BLYP predicts that a (110) film of NbPdZn2 (about 8 Å thick (on the ordered crystal's own axes), with Ti for the outermost Nb) has a WF of 3.33 eV. r2SCAN+D3(BJ)-ATM gives the (110) surface of Si4C (I41/amd) (9.9 Å film) a WF of 4.54 eV. vdW-DF3-opt2 predicts that the (110) face of AlWTa2 (P4/mmm) (d_slab = 4.7 Å) has a WF of 5.05 eV. DFT (PBEsol) predicts that the (11-20) surface of Y2SnC (P63/mmc) (7.2 Å film) has a WF of 2.40 eV. DFT (r2SCAN) predicts that the (010) surface of InSn5 (Cmmm) (7.2 Å film) has a WF of 4.12 eV. DFT (r2SCAN) gives the (10-10) face of InPdGd (P-62m) (d_slab = 19.7 Å) a WF of 3.32 eV. DFT (PBEsol) predicts that a thin film exposing the (100) face of Ag5Pt2 (parent-cubic {310} orientation, thickness of about 9 Å, with replacement of the outermost silver by mercury) has a WF of 5.01 eV. TASK gives the (11-20) face of Al6Ag (R-3m) (d_slab = 7.2 Å) a WF of 3.83 eV. hybrid DFT (HSE06) gives the (11-20) face of IrTiGe (P-6m2) (d_slab = 6.4 Å) a WF of 4.43 eV. DFT (PBEsol) predicts that the (001) face of Ga2Co (Cmcm) (d_slab = 12.1 Å) has a WF of 4.32 eV. r2SCAN+SOC gives the (110) surface of La2PdGa (P4/mmm) (7.7 Å film) a WF of 3.01 eV. mBEEF predicts that the (11-20) face of IrSr6Ba8 (R-3) (d_slab = 11.4 Å) has a WF of 2.45 eV. DFT (r2SCAN) predicts that the (11-20) surface of Nb3VGa2C2 (P3m1) (6.1 Å film) has a WF of 3.57 eV. DFT (PBEsol) predicts that the (100) face of Ba2Ca2SbBiS (I4mm) (d_slab = 7.8 Å) has a WF of 2.86 eV. TM predicts that the (010) face of Sn2Au3 (Fdd2) (d_slab = 7.0 Å) has a WF of 4.43 eV. hybrid DFT (HSE06) gives the (110) surface of Zr2CrZn (P4/mmm) (9.2 Å film) a WF of 4.05 eV.